{"compound": "InAlSb₂", "space_group": "P6₃mc", "method": "HSE06+D3(BJ)", "computed bandgap energy [eV]": 0.0}